With PBE, we obtain for the monoclinic LiScTe4 (001) surface [P21/c] (13.9 Å film) a VBM depth below vacuum of 4.83 eV.

With PBEsol, we obtain for cubic Pb8C6SnGe [F-43m] a DOS near EF (about ±0.4 eV) of 0.312 states/eV per atom.

With PET-OMAD-S (machine-learned potential), we obtain for Bi_Si (next to 2 Si, 4 Ti and 3 Zr) in orthorhombic ZrTiSi2 [Pmn21] (1 in 16) a substitution energy of 2.90 eV.

With PBEsol, we obtain for the rhombohedral Ti4C3N (11-20) surface [R-3m] (7.6 Å film) a surface energy per unit area of 3.74 J/m^2.

Calculations on the pyrite-type PdAs2 (001) surface (6.0 Å film) with optB88-vdW yield an E_vac − E_CBM of 4.90 eV.

With rSCAN, we obtain for tetragonal Zr4Ti4N5 [P-4m2] (remark: doubtful: it includes the strain energy of another functional's geometry) an E_f of -1.50 eV per atom.

With PBE, we obtain for the L10 CoPt (101) surface (8.7 Å film) a surface energy per unit area of 1.70 J/m^2.

Calculations on a freestanding sheet of BiSbSe2Te with r2SCAN yield an a-axis lattice constant of 4.187 Å and a vertical height h between the lowest and highest atoms of 7.193 Å.

Calculations on the trigonal In2BiTe3 (10-10) surface [P-3m1] (7.7 Å film) with PBEsol (remark: doubtful) yield a DOS near EF (about ±0.2 eV) of 0.463 states/eV per atom.

With LDA, we obtain for a freestanding sheet of rhombohedral PdPtSTe [R3m] (4 layers) (remark: doubtful) a work function of 5.78 eV.

With LDA, we obtain for As_S in tetragonal Cd2SSe [P4/mmm] (25% As) (remark: doubtful) a DOS near EF (about ±0.4 eV) of 0.317 states/eV per atom.

Calculations on orthorhombic NaAgSc2TeSe3 [Pmmm] with MS2 (remark: doubtful: it includes the strain energy of another functional's geometry) yield a ΔE_mix vs. P4/mmm NaAgSc2Te4 and P4/mmm NaAgSc2Se4 of 24.28 meV atom⁻¹.

With r2SCAN+D3(BJ), we obtain for monoclinic AlB2N2P [Cm] an E_f of -0.60 eV per atom.

With PET-OMat-S+D3(BJ) (machine-learned potential), we obtain for monoclinic Bi2InSbTe6 [Pm] a Voigt–Reuss–Hill shear modulus of 16.29 GPa and a Hill-averaged Young's modulus of 43.00 GPa.

Calculations on the monoclinic NbAs2 (110) surface [C2/m] (9.3 Å film) with LDA yield a surface energy per unit area of 1.65 J/m^2.

Calculations on neutral V_Nb in cubic SrBaNb2O6 [Fm-3m] (30-atom cell, from the pure elements) with SevenNet-l3i5 (machine-learned potential) (remark: doubtful) yield a defect formation energy of 2.45 eV.